Calculated properties

[DFT-HSE06] Cd3SSeTe (space group P63mc), O substituting for S, 1 in 6: substitution energy = 0.34 eV